First-principles data

DFT-r2SCAN gives the spinel Lu2MnS4 (111) surface an E_surf of 0.86 J m⁻².
DFT-r2SCAN gives the Ag2MgGeSe4 (110) surface in I-4, tetragonal an E_surf of 0.50 J m⁻².
DFT-r2SCAN predicts that the Ac2Ir (001) surface in Pnma, orthorhombic (remark: perhaps lowered by a distortion) has an E_surf of 0.55 J m⁻².
DFT-r2SCAN predicts that the Nb2Mn3Al (10-10) surface in P6_3/mmc, hexagonal has an E_surf of 2.31 J m⁻².
DFT-r2SCAN gives the Na2CuTaSe4 (100) surface in C2/c, monoclinic an E_surf of 0.15 J m⁻².
DFT-r2SCAN predicts that the (001) surface of In2O3 in Pbcn has an E_surf of 1.48 J m⁻².
DFT-r2SCAN gives the SrMgCu10 (001) surface in Pmmm, orthorhombic an E_surf of 1.16 J m⁻².
DFT-r2SCAN gives the Gd6Zn23 (110) surface in Fm-3m, cubic an E_surf of 1.23 J m⁻².